DFT results

compound & space group & case & theory & remark & result & experimental value \\
\hline
Zn$_3$Hg$_3$S$_5$Se & P3m1 & - & DFT-PBEsol & - & unit-cell edge length a 3.970 angstrom; unit-cell parameter c 19.99 angstrom & - \\
Te$_2$Se & C2 & Br replacing Se (BrSe), 1 out of 8 & DFT-PBE & doubtful: it includes the strain energy of another functional's geometry & substitution energy E$_{sub}$ 0.15 eV & - \\
In2Si2O7 & C2/m & - & DFT (LDA) & - & calculated largest E$_g$ near the Fermi energy 2.688 eV; calculated energy gap between occupied and unoccupied states 2.688 eV & - \\
CoZnO3 & R-3 & neutral Co-on-Zn antisite, 40-atom cell, from the pure elements & DFT-PBE & - & formation energy E$_f$ 0.87 eV & - \\
(100)-oriented GaPO$_4$ surface & I$\bar{4}$ & 7.4 Å thick film & DFT-PBEsol & - & electron affinity (EA) 5.40 eV & - \\
(0001)-oriented Na3As-type Rb$_3$Sb surface & - & 22.3 Å thick film & PW91 & - & calculated smallest direct gap 0.528 eV & Rb3Sb (cubic, Li3Bi type, Fm-3m): band gap = 1.0 eV (p-type) \\
ordered Sn$_{0.25}$Si$_{0.25}$Ge$_{0.5}$ & Pmm2 & neutral Li interstitial (Li$_\text{i}$), supercell size: 32 atoms & DFT-PBEsol & - & maximum displacement of a host atom from its unrelaxed position 0.059 angstrom & - \\
CdSnSe$_2$ & P4/mmm & - & DFT-r2SCAN & - & unit-cell edge length a 4.140 angstrom; unit-cell parameter c 5.839 angstrom & - \\
In$_2$SiGeO$_7$ & Cm & - & PBEsol+D3(BJ) & doubtful & harmonic mean of the directional hole effective masses 1.744 m₀ & - \\
BiSb$_3$Se$_2$Te$_4$ & - & neutral Se vacancy (VSe) (next to 2 Bi and 4 Sb) in a sheet, supercell size: 20 atoms & PBEsol+D3(BJ) & - & calculated largest E$_g$ near the Fermi energy 0.394 eV; calculated energy gap between occupied and unoccupied states 0.342 eV & - \\
Sc$_7$Mg & P$\bar{6}$m2 & - & DFT (LDA) & - & DOS within ~0.4 eV of E$_F$ 1.654 states/eV per atom & - \\
wurtzite AlP & P63mc & (11-20) surface, 17.4 Å film & DFT-PBEsol & - & γ$_{surf}$ 0.91 J m-2 & - \\